{"formula": "Hf-substituted Ruddlesden-Popper Sr4Ti3O10 (2 Hf on Ti sites per 2 f.u.)", "case": "energetically most favorable arrangement found, stress-free cell (P21/c)", "xc": "GGA-PBEsol", "remark": "not checked against measurements; the Ruddlesden-Popper cell can't hold tilts that may lower it", "lowest optical phonon frequency at q = 0 (34-atom cell, no non-analytic correction) [cm⁻¹]": 58, "highest optic-mode wavenumber at the Brillouin-zone centre (cell of 34 atoms, LO–TO splitting omitted) [cm⁻¹]": 842}
{"formula": "perovskite BaTiO3:In,Ta (1 In_Ti + 1 Ta_Ti per 8 f.u.)", "case": "most stable ordering identified (Cm), optimized at zero stress", "xc": "GGA-PBEsol", "remark": "not checked against measurements", "lowest optical phonon frequency at q = 0 (40-atom cell, no non-analytic correction) [cm⁻¹]": 90, "highest optic-mode wavenumber at the Brillouin-zone centre (cell of 40 atoms, LO–TO splitting omitted) [cm⁻¹]": 820}